1. ordered Sc0.5Al0.5N (R-3m, rhombohedral): DFT (PBEsol) calculated lowest direct bandgap 2.517 eV
2. Ge3Si3N8 (P-6), -0.75% biaxial strain in the (0001) plane: HSE06@PBE calculated lowest direct bandgap 4.657 eV